First-principles data

Calculations on Mo2Si3C5 (Imm2) with r2SCAN+SOC (remark: doubtful: it includes the strain energy of another functional's geometry) yield a formation energy of 0.26 eV per atom.
With DFT (LDA), we obtain for a Nb2Si(101) slab (I4/mcm) (film thickness 3.9 Å) (remark: doubtful: it includes the strain energy of another functional's geometry) a surface energy of 2.53 J/m².
With DFT-r2SCAN, we obtain for a (0001) film of Ta2Nb5 (approx. thickness: 13 Å, orientation: {111} (parent cubic basis), substitution: Mo for outermost Ta) a work function of 4.09 eV.
With DFT-r2SCAN, we obtain for In2Ga2N3As (Cm) a lattice constant a of 13.41 Å, a lattice constant b of 3.434 Å and a lattice constant c of 6.243 Å.